According to r²SCAN, B2 NiGa has a compression modulus of 176 GPa.
According to PET-OMat-S (machine-learned potential), AlScFe2O6 (R3) has a compression modulus of 189 GPa.